First-principles data

| crystal | symmetry | functional | result |
|---|---|---|---|
| YAg₂KBr₆ | R3, No. 146 | r2SCAN+rVV10 | average Bader volume of K 21.2 Å^3; average Bader volume of Ag 20.5 Å^3; average Bader volume of Y 14.9 Å^3; average Bader volume of Br 37.4 Å^3 |
| Na3DyY2S6 | C2/m | r2SCAN meta-GGA | m*_DOS (electrons) 1.4 m0; Nc at 300 K 4.2e+19 cm⁻³; energy offset of the second conduction band from the first 0.41 eV; effective hole mass 1.1 m0; hole DOS mass mdh 2.2 m0; NV (300 K) 8e+19 cm⁻³ |
| PdAuSb | I4mm | r2SCAN meta-GGA | perceptual lightness L* 81; CIELAB red-green coordinate a* -1; CIE b* 0.00; CIELAB chroma C* 1 |
| LaCuZnFeO6 | Pc | r2SCAN+U | magnitude of e²qQ/h at the Cu site 74.3 MHz; highest ν_NQR(Cu) 37.2 MHz; principal EFG component Vzz at the Zn site -2.87 ×10²¹ V/m²; Zn quadrupolar asymmetry parameter ηQ 0.49; magnitude of e²qQ/h at the Zn site 8.47 MHz; highest ν_NQR(Zn) 2.44 MHz |
| GaPt₂ | Pmma, No. 51 | r2SCAN meta-GGA | free-carrier plasma energy without interband screening 1.90 eV; lowest unscreened intraband plasma energy over electric-field directions 1.62 eV; ħω of the lowest plasmon 21.43 eV; localised surface plasmon Q factor (−ε1/ε2) for 633 nm light 0.11; solar absorptance αs (opaque) 39 %; visible transmittance T_vis at a film thickness of 10 nm 15 % |
| C15H16F3NO4 | P-1 | r2SCAN+rVV10 | m*_DOS (electrons) 4.3 m0; Nc at 300 K 2.2e+20 cm⁻³; energy offset of the second conduction band from the first 0.37 eV; effective hole mass 4.6 m0; hole DOS mass mdh 4.8 m0; NV (300 K) 2.7e+20 cm⁻³ |
| C₁₀H₁₃O₁₁Pr | P1̄, No. 2 | r2SCAN+rVV10 | stiffness matrix element C11 53.2 GPa; stiffness matrix element C12 15.4 GPa; stiffness matrix element C13 22.3 GPa; stiffness matrix element C22 30.7 GPa; stiffness matrix element C23 20.1 GPa; stiffness matrix element C33 75.1 GPa |
| Nb4FeCo | I422 | r2SCAN meta-GGA | principal EFG component Vzz at the Nb site -4.66 ×10²¹ V/m²; Nb quadrupolar asymmetry parameter ηQ 0.87; magnitude of e²qQ/h at the Nb site 36.1 MHz; highest ν_NQR(Nb) 5.63 MHz; principal EFG component Vzz at the Fe site 0.32 ×10²¹ V/m²; Fe quadrupolar asymmetry parameter ηQ 0.00 |